Al4PtNiCo4Ir2Ti4 in I-42m, -2% [001] uniaxial strain
functional: PBEsol+DMFT
long-time d-shell moment in the paramagnet (maximum over sites): 0.813 μB
largest unscreened (instantaneous) d-shell local moment: 1.562 μB
quasiparticle mass renormalisation: 2.106